First-principles data

At the r2SCAN+rVV10 level, alpha-Se4N4 shows a volume of 18.1 A^3/atom. At the r2SCAN level, a F_i center in rhombohedral ordered In0.5Al0.5O (space group R-3m, rhombohedral) (remark: with one O atom pushed out of its site) shows a change in cell volume induced by one extra fluorine atom of 17.9 Å^3.